First-principles data

Crystal; Symmetry; Theory; Valence-band spin-splitting energy [meV]; Valence-band spin-splitting coefficient α [eV Å]; SOC-induced conduction-band spin splitting [meV]; Spin-splitting parameter α of the conduction band [eV Å]
Cd3ZnO4; Pmn2_1; r2SCAN + SOC; 1; 0.14; 0.00; 0.06
Tl2SnAs2O6; P-3m1; r2SCAN + SOC; 0.00; 0.00; 0.00; 0.00